DFT results

| formula | symmetry | theory | result |
|---|---|---|---|
| Ru2KP2 | I4/mmm, No. 139 | r²SCAN | permittivity at 633 nm (ε1) 7.2; permittivity at 633 nm (ε2) 7.1 |
| Cr9Fe3SrO19 | P63/mmc, No. 194 | r2SCAN+U | hole mass (in the ab plane) 9.0 m_e |
| CuDyPbSe3 | Pnma, No. 62 | r2SCAN shifted to the HSE06 gap | refractive index at long wavelengths 3.06; electronic permittivity 9.33; refractive index at 589 nm 3.53; birefringence at long wavelengths 0.106; birefringence at 589 nm 0.227; onset of direct absorption at 1 per μm 2.20 eV |
| SrMgSn2 | P4/mmm | r²SCAN | plasma frequency 6.02 eV; rms Fermi velocity 9.95 ×10⁵ m/s; resistivity times mean free path 14.3 ×10⁻¹⁶ Ω m²; lowest plasma frequency 5.48 eV; highest plasma frequency 6.27 eV; resistivity times mean free path along best axis 13.8 ×10⁻¹⁶ Ω m² |
| Al5Ag2La | Immm, No. 71 | r²SCAN | mean Bader basin volume (La) 23.6 Å³; mean Bader basin volume (Ag) 28.9 Å³; mean Bader basin volume (Al) 15.0 Å³ |
| Rb6TeO6 | R-3, No. 148 | r²SCAN | electron mass (in the ab plane) 0.45 m_e; electron mass (along c) 0.49 m_e |
| UTeO6 | P21/c, No. 14 | r²SCAN | bulk over shear modulus 0.74; longitudinal sound speed 4.36 km/s; transverse sound speed 3.02 km/s; mean sound speed 3.29 km/s; Debye temperature 399 K; minimum lattice thermal conductivity 0.96 W/(m K) |
| NiTeO4 | Imma | r2SCAN+U | electrons per atom (filled shells, O 2p) 5.0; band centre from the valence band top (filled shells, O 2p) -3.29 eV |